Computed values

Task: estimate the HSE06 result for MgB2SiO6 (R-3).
Answer: lowest optical phonon at the zone centre (negative if imaginary) 287.2 cm⁻¹

Q: What does PET-OMat-S (machine-learned potential) give for Sc3ZrCu2 (P4/mmm) (-1.2% biaxial strain in the (001) plane)?
A: The lowest optical phonon at the zone centre (negative if imaginary) is 91.42 cm⁻¹.